First-principles data

Calculations on GaBN₂ (space group P4̄m2) with AM05 yield a frequency of the lowest Γ-point optical mode (negative values denote imaginary frequencies) of 338.9 cm^-1. With PET-OMat-S (machine-learned potential), we obtain for Ni5CuSn6 (space group P-3m1) a frequency of the lowest Γ-point optical mode (negative values denote imaginary frequencies) of 54.82 cm^-1. Calculations on SnGeSi₂O₈ (space group Imm2) with rigid-ion Morse (force field) yield a frequency of the lowest Γ-point optical mode (negative values denote imaginary frequencies) of -207.8 cm^-1. Calculations on MgZnF4 (space group Cmmm) (-1.6% uniaxial strain along [010]) with DFT-LDA yield a frequency of the lowest Γ-point optical mode (negative values denote imaginary frequencies) of 40.46 cm^-1.